Simulation summary

* Ag2MgCa (Fm-3m, cubic): r2SCAN spectral bandwidth of optical hyperbolicity 0.00 eV, C* value in CIELAB colour space 3, L* value 95, a* (+ red, − green) 0.00, CIE b* 3, smallest eigenvalue of the plasma frequency tensor 6.57 eV
* MgCuS4 (P2_1/c, monoclinic): r2SCAN spectral bandwidth of optical hyperbolicity 0.00 eV, C* value in CIELAB colour space 15, L* value 43, a* (+ red, − green) -6, CIE b* -14, smallest eigenvalue of the plasma frequency tensor 2.73 eV
* Y2GeTe7 (Cmmm, orthorhombic): r2SCAN+D4 spectral bandwidth of optical hyperbolicity 0.75 eV, C* value in CIELAB colour space 6, L* value 78, a* (+ red, − green) 0.00, CIE b* 6, smallest eigenvalue of the plasma frequency tensor 0.68 eV
* MgHgCd (I4mm): r2SCAN spectral bandwidth of optical hyperbolicity 0.00 eV, C* value in CIELAB colour space 1, L* value 93, a* (+ red, − green) -1, CIE b* 0.00, smallest eigenvalue of the plasma frequency tensor 5.40 eV
* BiAu2P2 (Cmcm, orthorhombic): r2SCAN spectral bandwidth of optical hyperbolicity 0.00 eV, C* value in CIELAB colour space 6, L* value 78, a* (+ red, − green) -2, CIE b* 6, smallest eigenvalue of the plasma frequency tensor 4.57 eV
* Bi2ZnSr (I4/mmm, tetragonal): r2SCAN+rVV10 spectral bandwidth of optical hyperbolicity 1.12 eV, C* value in CIELAB colour space 12, L* value 71, a* (+ red, − green) -2, CIE b* -12, smallest eigenvalue of the plasma frequency tensor 0.71 eV
* TaW4SiB2 (I4/mcm): r2SCAN spectral bandwidth of optical hyperbolicity 0.00 eV, C* value in CIELAB colour space 5, L* value 76, a* (+ red, − green) 3, CIE b* 4, smallest eigenvalue of the plasma frequency tensor 5.07 eV
* CuCa2 (Pnma, orthorhombic): r2SCAN spectral bandwidth of optical hyperbolicity 0.00 eV, C* value in CIELAB colour space 10, L* value 88, a* (+ red, − green) -2, CIE b* 10, smallest eigenvalue of the plasma frequency tensor 3.25 eV
* CsCl-type PdMg (Pm-3m, cubic): r2SCAN spectral bandwidth of optical hyperbolicity 0.00 eV, C* value in CIELAB colour space 10, L* value 83, a* (+ red, − green) 0.00, CIE b* 10, smallest eigenvalue of the plasma frequency tensor 7.85 eV
* Al2Pt2Y (I4/mmm, tetragonal): r2SCAN spectral bandwidth of optical hyperbolicity 0.00 eV, C* value in CIELAB colour space 20, L* value 85, a* (+ red, − green) -2, CIE b* 20, smallest eigenvalue of the plasma frequency tensor 5.18 eV
* InCu2Sr (R-3m, rhombohedral): r2SCAN spectral bandwidth of optical hyperbolicity 0.30 eV, C* value in CIELAB colour space 10, L* value 79, a* (+ red, − green) 5, CIE b* 8, smallest eigenvalue of the plasma frequency tensor 2.73 eV
* PtScP (Pnma, orthorhombic): r2SCAN spectral bandwidth of optical hyperbolicity 0.00 eV, C* value in CIELAB colour space 2, L* value 76, a* (+ red, − green) -2, CIE b* 1, planar-surface αs 52 %
* Ga3MgLi2 (I4_1/amd, tetragonal): r2SCAN spectral bandwidth of optical hyperbolicity 0.00 eV, C* value in CIELAB colour space 2, L* value 87, a* (+ red, − green) -1, CIE b* -1, smallest eigenvalue of the plasma frequency tensor 3.68 eV
* CrB-type NiB: r2SCAN spectral bandwidth of optical hyperbolicity 0.00 eV, C* value in CIELAB colour space 2, L* value 77, a* (+ red, − green) -2, CIE b* 1, smallest eigenvalue of the plasma frequency tensor 4.35 eV
* Sb5Te4 (C2/m): r2SCAN spectral bandwidth of optical hyperbolicity 0.55 eV, C* value in CIELAB colour space 3, L* value 84, a* (+ red, − green) -1, CIE b* -3, smallest eigenvalue of the plasma frequency tensor 1.71 eV
* AlPtSr (Pnma, orthorhombic): r2SCAN spectral bandwidth of optical hyperbolicity 0.00 eV, C* value in CIELAB colour space 4, L* value 76, a* (+ red, − green) 1, CIE b* -3, smallest eigenvalue of the plasma frequency tensor 3.19 eV